DFT results

1. InGaZnO4 (amorphous), O atom (bonded to 1 In, 1 Ga and 2 Zn; 3.54 Å from the defect) at interstitial H (charge -1; as H on metal; nearest metals Ga at 1.6 Å, Zn at 1.8 Å, Zn at 2.9 Å, Zn at 3.2 Å and Zn at 3.3 Å): r²SCAN (remark: such values missed their lab check; a learned potential made the glass; the structure isn't a minimum in HSE06; usually not the lowest form at this charge) ¹⁷O quadrupolar coupling constant C_Q 2.46 MHz, EFG asymmetry parameter η 0.88